{"compound": "monoclinic La2ICl2", "space_group": "C2/m, no. 12", "method": "r²SCAN+rVV10", "ρ [g/cm³]": 4.78, "decomposition energy (negative if stable) [meV/atom]": 71, "E_coh [eV/atom]": 4.49}
{"compound": "KCuMn3Se4", "space_group": "Cmme", "method": "DFT (r2SCAN)", "energetic preference for ferromagnetism over the lowest-lying alternative ordering [meV per magnetic atom]": -350}
{"compound": "orthorhombic Ho4GeO4", "space_group": "Cmmm, no. 65", "method": "DFT-PBE", "ΔH_f [eV/atom]": -2.73}
{"compound": "tetragonal MnNi2Pt", "space_group": "P4/mmm, no. 123", "method": "DFT (r2SCAN)", "volume [Å3/atom]": 12.6}
{"compound": "hexagonal ScHS", "space_group": "P-6m2, no. 187", "method": "hybrid DFT (HSE06)", "calculated minimum direct band gap [eV]": 1.70}
{"compound": "Ca2CdP2", "space_group": "Cmc21", "method": "r²SCAN+rVV10", "ρ [g/cm³]": 3.61, "decomposition energy (negative if stable) [meV/atom]": -46, "E_coh [eV/atom]": 3.66}
{"compound": "GdIr2Si", "space_group": "Cmcm", "method": "DFT (r2SCAN)", "bulk elastic modulus [GPa]": 184}
{"compound": "orthorhombic Pb2CuF6", "space_group": "Cmcm, no. 63", "method": "DFT (r2SCAN)", "volume [Å3/atom]": 14.5}
{"compound": "tetragonal La2Mn2SiO7", "space_group": "P-42_1m, no. 113", "method": "DFT (r2SCAN)", "volume [Å3/atom]": 14.1}
{"compound": "orthorhombic Na2ThS3", "space_group": "Immm, no. 71", "method": "HSEsol", "total magnetic moment per atom [μB per atom]": 0.00}
{"compound": "monoclinic Na2PtP2", "space_group": "P2_1/c, no. 14", "method": "r²SCAN+rVV10", "ρ [g/cm³]": 5.74, "decomposition energy (negative if stable) [meV/atom]": -69, "E_coh [eV/atom]": 3.79}
{"compound": "cubic FeRh4Al3", "space_group": "Im-3m, no. 229", "method": "DFT-PBE", "volume [Å3/atom]": 13.5}
{"compound": "orthorhombic TlPdCrF6", "space_group": "Pmmm, no. 47", "method": "r²SCAN+U", "volume [Å3/atom]": 15.4}
{"compound": "monoclinic Sr4Sn3VO12", "space_group": "P2_1/c, no. 14", "method": "r²SCAN+U", "ΔH_f [eV/atom]": -2.65}
{"compound": "orthorhombic Ta2NbS2", "space_group": "Aem2, no. 39", "method": "r²SCAN+rVV10", "ρ [g/cm³]": 9.43, "decomposition energy (negative if stable) [meV/atom]": 7, "E_coh [eV/atom]": 6.83, "total DOS at the Fermi energy [per eV per atom]": 0.08}
{"compound": "Co2RhCl6", "space_group": "Pnnm", "method": "DFT (r2SCAN)", "ΔH_f [eV/atom]": -0.85}
{"compound": "tetragonal LiBePO4", "space_group": "I-4, no. 82", "method": "G0W0 from r²SCAN", "calculated difference between the direct and fundamental G0W0 band gaps without excitonic effects [eV]": 0.56}
{"compound": "triclinic AlSe4S2Br3", "space_group": "P-1, no. 2", "method": "r²SCAN+D4", "magnitude of the lattice energy [kJ mol⁻¹]": 195.7}
{"compound": "monoclinic Ca2FeO4", "space_group": "P2_1/c, no. 14", "system": "double counting: following, kelvin: 600", "method": "PBEsol+DMFT at 600 K", "proportion of states on the magnetic ions at that gap's poorer edge [%]": 36}
{"compound": "rhombohedral Na4Si2As2O3", "space_group": "R32, no. 155", "method": "DFT (r2SCAN)", "total magnetic moment per atom [μB per atom]": 0.00}
{"compound": "hexagonal MnRhSi", "space_group": "P-62m, no. 189", "method": "DFT (r2SCAN)", "ΔH_f [eV/atom]": -0.72}
{"compound": "rhombohedral MnRhO3", "space_group": "R-3, no. 148", "method": "r²SCAN+rVV10", "volume [Å3/atom]": 10.3}
{"compound": "rhombohedral CoTl8O", "space_group": "R-3m, no. 166", "method": "DFT (r2SCAN)", "ΔH_f [eV/atom]": -0.16}
{"compound": "triclinic Sc4Zr3O12", "space_group": "P-1, no. 2", "method": "DFT (r2SCAN)", "ΔH_f [eV/atom]": -3.78}